First-principles data

ZnTe, doped with 10^19.22 cm⁻³ Ag, grown at 1000 °C with anion share 1 by VASP (PBEsol) (remark: in holes, at the solubility limit) → log10 of the doping limit in cm⁻³ 20.52
GaSb:Zn ([Zn] = 10^17.6 cm⁻³, growth temperature 500 °C, anion share 0.55) by our DFT code (r²SCAN) (remark: in holes, at the solubility limit) → log10 of the doping limit in cm⁻³ 20.62
Ga-doped Ge (10^20.45 cm⁻³) grown at 450 °C by HSE (25% exact exchange in Si, 33% in Ge) defect energies in mass action (remark: in holes, at the solubility limit) → log10 of the doping limit in cm⁻³ 20.28